DFT results

At the LDA level, cubic LiScC (F-43m) shows a B0 of 120 GPa.
According to PET-OMat-S (machine-learned potential), tetragonal CuScSe2 (P4/mmm) has a B0 of 77 GPa.
According to MACE-MPA-0 (machine-learned potential), trigonal MoSi5Sn6 (P3m1) has a B0 of 66 GPa.
According to MACE-MPA-0 (machine-learned potential), trigonal VTiSi2C4 (P3m1) has a B0 of 164 GPa.
According to rVV10+U, monoclinic Pb2ZnO2BrCl (Cm) has a B0 of 42 GPa.
At the PBEsol level, monoclinic PbMg3TeSSe2 (Cm) shows a B0 of 33 GPa.
At the MACE-MPA-0 (machine-learned potential) level, monoclinic ordered In0.75Al0.25Bi (Pm) shows a B0 of 34 GPa.
At the PBEsol level, orthorhombic InAlAsBi (Pmmn) shows a B0 of 62 GPa.